DFT results

Compound & Method & Thermoelectric power of the undoped crystal at 300 K [μV/K] & Thermoelectric power of the undoped crystal at 600 K [μV/K] & Thermoelectric power of the undoped crystal at 900 K [μV/K] \\
\hline
antiperovskite Ca$_3$SnO & HSE06 + spin-orbit coupling & -9 & -1 & 5 \\